Computed values

formula, space group, case, method, result
Hf3GeO8, Pmmm, -, mBJ, calculated smallest direct gap 3.404 eV
Zn7S5Se2, "I-4m2, No. 119", strained +2.25% in shear between [001] and [100], PET-OMAD-S+D3(BJ) (machine-learned potential), energy relative to the unstrained cell 1.358 meV/atom; shear stress 0.993 GPa
Ti2N2O, "Cmc21, No. 36", -, r²SCAN, calculated band gap 2.45 eV
Ga4Te2SeS, "P3m1, No. 156", -, MACE-MPA-0+D3(BJ) (machine-learned potential), bulk modulus 31 GPa
BiAlO3, "R3m, No. 160", biaxially strained by +1.5% in the (0001) plane, revPBE, electron effective mass 0.32 electron masses
InGa2Al2As5, "Imm2, No. 44", -, SevenNet-l3i5 (machine-learned potential), lowest optical phonon at the zone centre (negative if imaginary) 57.08 cm⁻¹
Ta2NbW3, "Cmmm, No. 65", -, GGA-PBEsol, formation energy -0.06 eV per atom
MgZnNBr, R3m, at 1.5 GPa, PBE+D3(BJ), hole mass (harmonic mean over directions) 0.676 m_e